Computed values

According to r2SCAN meta-GGA, 3R-YCuO2 has a hole self-trapping energy of 0.17 eV and a depth of the self-trapped hole's level of 0.67 eV.
According to r2SCAN meta-GGA, orthorhombic Rb2BeH4 [Pnma] has a hole self-trapping energy of 1.14 eV and a depth of the self-trapped hole's level of 3.57 eV.
According to r2SCAN meta-GGA, perovskite YGaO3 [Pnma] has a hole self-trapping energy of 0.55 eV and a depth of the self-trapped hole's level of 1.81 eV.
According to r2SCAN+rVV10, SeO2 [Ama2] has a hole self-trapping energy of 0.51 eV and a depth of the self-trapped hole's level of 1.61 eV.
At the r2SCAN meta-GGA level, tetragonal Sr2SnGeO6 [I4/m] shows a hole self-trapping energy of 0.30 eV and a depth of the self-trapped hole's level of 1.25 eV.
According to r2SCAN meta-GGA, hexagonal BaTiSi3O9 [P-6c2] has a hole self-trapping energy of 0.73 eV and a depth of the self-trapped hole's level of 2.03 eV.
At the r2SCAN+rVV10 level, tetragonal K17Mg9CdOF35 [I4mm] shows a hole self-trapping energy of 1.48 eV and a depth of the self-trapped hole's level of 2.99 eV.
According to r2SCAN meta-GGA, wurtz-stannite Cu2MgSiSe4 (remark: no self-trapped carrier was found) has a hole self-trapping energy of 0.00 eV.
According to r2SCAN meta-GGA, TlGa5(OH)6F12 [P-1] has a hole self-trapping energy of 1.35 eV and a depth of the self-trapped hole's level of 3.08 eV.
According to r2SCAN+rVV10, monoclinic As2SeS2 [P21/c] (remark: no self-trapped carrier was found) has a hole self-trapping energy of 0.00 eV.
At the r2SCAN meta-GGA level, alpha-LiAlO2 [R-3m] shows a hole self-trapping energy of 0.73 eV and a depth of the self-trapped hole's level of 2.25 eV.
According to r2SCAN meta-GGA, monoclinic gallium oxide has a hole self-trapping energy of 0.68 eV and a depth of the self-trapped hole's level of 1.84 eV.
According to r2SCAN meta-GGA, Rb2MgSnO4 [I-4] has a hole self-trapping energy of 0.72 eV and a depth of the self-trapped hole's level of 1.94 eV.
According to r2SCAN+rVV10, rhombohedral Sr6WO6F6 [R-3] has a hole self-trapping energy of 1.08 eV and a depth of the self-trapped hole's level of 2.69 eV.
According to r2SCAN meta-GGA, triclinic BaTeO2F4 [P1] has a hole self-trapping energy of 1.23 eV and a depth of the self-trapped hole's level of 2.70 eV.
At the r2SCAN meta-GGA level, orthorhombic cesium tellurate (Cs2TeO4) [Pnma] shows a hole self-trapping energy of 0.95 eV and a depth of the self-trapped hole's level of 2.35 eV.
At the r2SCAN meta-GGA level, cubic BaLa2O4 [Fd-3m] shows a hole self-trapping energy of 0.47 eV and a depth of the self-trapped hole's level of 1.25 eV.
At the r2SCAN meta-GGA level, cubic Na4Al3HSi3O12 [P-43n] shows a hole self-trapping energy of 1.23 eV and a depth of the self-trapped hole's level of 2.46 eV.
According to r2SCAN meta-GGA, orthorhombic Cs4KVWO4F8 [Pmm2] has a hole self-trapping energy of 1.31 eV and a depth of the self-trapped hole's level of 3.05 eV.
According to r2SCAN meta-GGA, triclinic Dy14In2O23(O2) [P1] has a hole self-trapping energy of 1.14 eV and a depth of the self-trapped hole's level of 2.50 eV.